1. LiGd<sub>4</sub>AuO<sub>8</sub> (Cmmm, orthorhombic), Au-197 Moessbauer spectrometry: r2SCAN quadrupole splitting (Au) 2.89 mm/s, field gradient Vzz (Au) 27.2 ×10²¹ V/m², field gradient's asymmetry (Au) 0.00
2. IrCdTlH<sub>6</sub> (P312, trigonal), Ir-193 Moessbauer spectrometry: r2SCAN quadrupole splitting (Ir) -0.31 mm/s, field gradient Vzz (Ir) -2.02 ×10²¹ V/m², field gradient's asymmetry (Ir) 0.00
3. Sr<sub>2</sub>Au<sub>2</sub>Sn<sub>3</sub> (Cmcm, orthorhombic), Au-197 Moessbauer spectrometry: r2SCAN quadrupole splitting (Au) -1.27 mm/s, field gradient Vzz (Au) -11.2 ×10²¹ V/m², field gradient's asymmetry (Au) 0.65
4. SrIrAl<sub>4</sub> (Pmma, orthorhombic), Ir-193 Moessbauer spectrometry: r2SCAN quadrupole splitting (Ir) -1.31 mm/s, field gradient Vzz (Ir) -7.86 ×10²¹ V/m², field gradient's asymmetry (Ir) 0.72
5. SrIrCu2 (R-3m), 193Ir Mössbauer spectrum: r2SCAN quadrupole splitting (Ir) 2.24 mm/s, field gradient Vzz (Ir) 14.5 ×10²¹ V/m², field gradient's asymmetry (Ir) 0.00
6. La8IrAl2 (C2/m), 193Ir Mössbauer spectrum: r2SCAN quadrupole splitting (Ir) 3.47 mm/s, field gradient Vzz (Ir) 22.4 ×10²¹ V/m², field gradient's asymmetry (Ir) 0.12
7. BaMgIr (P4/nmm, tetragonal), Ir-193 Moessbauer spectrometry: r2SCAN quadrupole splitting (Ir) -1.10 mm/s, field gradient Vzz (Ir) -7.14 ×10²¹ V/m², field gradient's asymmetry (Ir) 0.00
8. CoRuIr2 (I4/mmm), 193Ir Mössbauer spectrum: r2SCAN quadrupole splitting (Ir) 0.52 mm/s, field gradient Vzz (Ir) 3.39 ×10²¹ V/m², field gradient's asymmetry (Ir) 0.00
9. Y<sub>5</sub>Ir<sub>4</sub>Ge<sub>10</sub> (P4/mbm, tetragonal), Ir-193 Moessbauer spectrometry: r2SCAN quadrupole splitting (Ir) -1.56 mm/s, field gradient Vzz (Ir) -9.14 ×10²¹ V/m², field gradient's asymmetry (Ir) 0.81
10. CaIrAl<sub>2</sub> (Pnma, orthorhombic), Ir-193 Moessbauer spectrometry: r2SCAN quadrupole splitting (Ir) 2.66 mm/s, field gradient Vzz (Ir) 16.7 ×10²¹ V/m², field gradient's asymmetry (Ir) 0.42
11. La3AuAl3Sn2 (P-62m), 197Au Mössbauer spectrum: r2SCAN quadrupole splitting (Au) -0.59 mm/s, field gradient Vzz (Au) -5.60 ×10²¹ V/m², field gradient's asymmetry (Au) 0.00
12. AgAu<sub>2</sub>PS<sub>4</sub> (I222, orthorhombic), Au-197 Moessbauer spectrometry: r²SCAN+rVV10 quadrupole splitting (Au) -4.68 mm/s, field gradient Vzz (Au) -43.4 ×10²¹ V/m², field gradient's asymmetry (Au) 0.30
13. Ta<sub>2</sub>Pd<sub>9</sub>Au (P4/mmm, tetragonal), Au-197 Moessbauer spectrometry: r2SCAN quadrupole splitting (Au) 0.44 mm/s, field gradient Vzz (Au) 4.19 ×10²¹ V/m², field gradient's asymmetry (Au) 0.00
14. Ba<sub>6</sub>IrP<sub>2</sub>I<sub>3</sub> (C2/m, monoclinic), Ir-193 Moessbauer spectrometry: r²SCAN+rVV10 quadrupole splitting (Ir) -0.13 mm/s, field gradient Vzz (Ir) -0.85 ×10²¹ V/m², field gradient's asymmetry (Ir) 0.06
15. SrIr<sub>4</sub>Sn<sub>6</sub> (I-42m, tetragonal), Ir-193 Moessbauer spectrometry: r2SCAN quadrupole splitting (Ir) 1.29 mm/s, field gradient Vzz (Ir) 7.82 ×10²¹ V/m², field gradient's asymmetry (Ir) 0.66
16. TlFeIrO<sub>6</sub> (P312, trigonal), Ir-193 Moessbauer spectrometry: r2SCAN quadrupole splitting (Ir) -0.69 mm/s, field gradient Vzz (Ir) -4.22 ×10²¹ V/m², field gradient's asymmetry (Ir) 0.62